Calculated properties

Q: What does r2SCAN on HSE06 geometries give for a pair made of Si-site Ga and the C self-interstitial (Ga_Si–C_i) in 4H-SiC (space group P63mc) (4H polytype, charge 0, spin 1/2, on the quasi-cubic site of Si, about Cs symmetry, nucleus: C with 4 Si at 1.86 to 1.90 Å, 3.02 Å from the atom with the most spin, mean of 2 alike) (remark: in a test radical the isotropic part was over 25% off the all-electron value)?
A: The isotropic ¹³C hyperfine coupling constant is 12.9 MHz and the axial component b of the carbon-13 hyperfine tensor (A∥ = a + 2b) is 2.02 MHz.

Q: What does r2SCAN on HSE06 geometries give for a Nb substitutional (Nb_C) in cubic diamond (C) (charge -1, spin 1, about Td symmetry, nucleus: C with 4 C at 1.54 to 1.56 Å, 2.96 Å from the atom with the most spin, mean of 12 alike) (remark: in a test radical the isotropic part was over 25% off the all-electron value)?
A: The isotropic ¹³C hyperfine coupling constant is 1.52 MHz and the axial component b of the carbon-13 hyperfine tensor (A∥ = a + 2b) is 0.56 MHz.

Task: estimate the PBEsol on HSE06 geometries result for a pair made of O-site C and Al-site Ca (C_O–Ca_Al) in α-Al2O3 (charge -1, spin 1, about C1 symmetry, nucleus: C with 3 Al at 1.91 to 2.08 Å and 1 Ca at 2.34 Å, part of the defect and with the most spin).
Answer: isotropic ¹³C hyperfine coupling constant 30.9 MHz, axial component b of the carbon-13 hyperfine tensor (A∥ = a + 2b) -33.3 MHz and ∫(ρ↑ − ρ↓) dV over the atom's Voronoi cell 1.421 electrons